## the aqueous equilibrium [Ru(H2O)6]³⁺ + HS⁻ ⇌ [Ru(HS)(H2O)5]²⁺ + H2O, ligand, in any protonation state: sulfide
ωB97M-V/C-PCM//B3LYP-D4 with no outer waters results
remark: the same calculation in ωB97M-V/SMD missed its lab check
log10 of the stability constant at 25 °C: 30.7

## the aqueous equilibrium [Cu(C2H7NO)(H2O)2]⁺ + C2H7NO ⇌ [Cu(C2H7NO)2]⁺ + 2 H2O, ligand, in any protonation state: ethanolamine
r2SCAN-D4/SMD//B3LYP-D4 with no outer waters results
remark: the same calculation in ωB97M-V/SMD missed its lab check; the method's mean absolute error on like measurements is 8.8 log units
log10 of the stability constant at 25 °C: 8.7

## aqueous equilibrium [Ga(H2O)6]³⁺ + C2H4O7P2⁴⁻ ⇌ [Ga(C2H5O7P2)(OH)(H2O)2]⁻ + 3 H2O, ligand, in any protonation state: 1-hydroxyethane-1,1-diphosphonate
ωB97M-V/SMD//B3LYP-D4 with no outer waters results
remark: this method missed its lab check; the method's mean absolute error on like measurements is 8.1 log units
log10 of the stability constant at 25 °C: 51.4
standard-state reaction Gibbs free energy (25 °C): -293.2 kJ/mol

## aqueous equilibrium [Al(H2O)6]³⁺ + C6H5O7³⁻ ⇌ [Al(C6H5O7)(H2O)3] + 3 H2O, ligand, in any protonation state: citrate
ωB97M-V/SMD//B3LYP-D4 with 12 explicit outer waters results
remark: this method missed its lab check; the method's mean absolute error on like measurements is 1.8 log units
log10 of the stability constant at 25 °C: 14.0
standard-state reaction Gibbs free energy (25 °C): -80.2 kJ/mol

## conversion of [Sr(H₂O)₉]²⁺ to dissolved [Sr(C₂O₄)(H₂O)₆] in water with uptake of one C₂O₄²⁻ and loss of 3 H₂O, ligand, in any protonation state: oxalate
r2SCAN-D4/SMD//B3LYP-D4 with no outer waters results
remark: the same calculation in ωB97M-V/SMD missed its lab check; the method's mean absolute error on like measurements is 8.8 log units
log10 of the stability constant at 25 °C: 7.1

## aqueous equilibrium [HfCl(H2O)7]³⁺ + Cl⁻ ⇌ [HfCl2(H2O)5]²⁺ + 2 H2O
ωB97M-V/C-PCM//B3LYP-D4 with no outer waters results
remark: the same calculation in ωB97M-V/SMD missed its lab check
log10 of the stability constant at 25 °C: 9.4

## the aqueous equilibrium [Co(C3H4N2)(H2O)5]²⁺ + C3H4N2 ⇌ [Co(C3H4N2)2(H2O)4]²⁺ + H2O, ligand, in any protonation state: imidazole
PBE0-D3(BJ)/SMD//B3LYP-D4 with no outer waters results
remark: the same calculation in ωB97M-V/SMD missed its lab check; the method's mean absolute error on like measurements is 8.8 log units
log10 of the stability constant at 25 °C: 3.9

## the aqueous equilibrium [NbF6(H2O)]⁻ + F⁻ ⇌ [NbF7]²⁻ + H2O
ωB97M-V/SMD//B3LYP-D4 with 12 explicit outer waters results
remark: this method missed its lab check; the method's mean absolute error on like measurements is 1.8 log units
log10 of the stability constant at 25 °C: 2.5
standard-state reaction Gibbs free energy (25 °C): -14.3 kJ/mol

## the aqueous equilibrium [Cu(H2O)6]²⁺ + C4H2O4²⁻ ⇌ [Cu(C4H2O4)(H2O)3] + 3 H2O, ligand, in any protonation state: maleate
ωB97M-V/SMD//B3LYP-D4 with no outer waters results
remark: this method missed its lab check; the method's mean absolute error on like measurements is 8.1 log units
log10 of the stability constant at 25 °C: 16.0
standard-state reaction Gibbs free energy (25 °C): -91.5 kJ/mol

## aqueous-phase ligand substitution [Co(H₂O)₆]²⁺ + C₅H₇O₂⁻ → [Co(C₅H₇O₂)(H₂O)₄]⁺ + 2 H₂O, ligand, in any protonation state: acetylacetonate
PBE0-D3(BJ)/SMD//B3LYP-D4 with no outer waters results
remark: the same calculation in ωB97M-V/SMD missed its lab check; the method's mean absolute error on like measurements is 8.8 log units
log10 of the stability constant at 25 °C: 14.4

## aqueous equilibrium [FeCl3(H2O)2]⁻ + Cl⁻ ⇌ [FeCl4]²⁻ + 2 H2O
PBE0-D3(BJ)/SMD//B3LYP-D4 with no outer waters results
remark: the same calculation in ωB97M-V/SMD missed its lab check; the method's mean absolute error on like measurements is 8.8 log units
log10 of the stability constant at 25 °C: 6.5

## aqueous association reaction BiF₂(H₂O)₅⁺ + F⁻ = BiF₃(H₂O)₂⁰ + 3 H₂O
DLPNO-CCSD(T)/CBS//B3LYP-D4 plus ωB97M-V/SMD solvation with no outer waters results
remark: the same calculation in ωB97M-V/SMD missed its lab check; the method's mean absolute error on like measurements is 9.5 log units
log10 of the stability constant at 25 °C: 22.2

## reaction [CrF(H₂O)₅]²⁺(aq) + F⁻(aq) ⇌ [CrF₂(H₂O)₄]⁺(aq) + H₂O
LC-ωPBE-D3(BJ)/SMD//B3LYP-D4 with no outer waters results
remark: the same calculation in ωB97M-V/SMD missed its lab check; the method's mean absolute error on like measurements is 8.8 log units
log10 of the stability constant at 25 °C: 20.1

## the aqueous equilibrium [Ca(H2O)9]²⁺ + H2PO4⁻ ⇌ [Ca(H2PO4)(H2O)7]⁺ + 2 H2O, ligand, in any protonation state: phosphate
ωB97M-V/C-PCM//B3LYP-D4 with no outer waters results
remark: the same calculation in ωB97M-V/SMD missed its lab check
log10 of the stability constant at 25 °C: 7.6

## ligand substitution [Cd(H₂O)₇]²⁺ + C₂H₃N₃ ⇄ [Cd(C₂H₃N₃)(H₂O)₅]²⁺ + 2 H₂O in aqueous medium, ligand, in any protonation state: 1,2,4-triazole
PBE0-D3(BJ)/SMD//B3LYP-D4 with no outer waters results
remark: the same calculation in ωB97M-V/SMD missed its lab check; the method's mean absolute error on like measurements is 8.8 log units
log10 of the stability constant at 25 °C: 3.2

## reaction [SnF₅(H₂O)]⁻ + F⁻ ⇌ [SnF₆]²⁻ + H₂O in aqueous solution
ωB97M-V/SMD//B3LYP-D4 with 12 explicit outer waters results
remark: this method missed its lab check; the method's mean absolute error on like measurements is 1.8 log units
log10 of the stability constant at 25 °C: 0.8
standard-state reaction Gibbs free energy (25 °C): -4.8 kJ/mol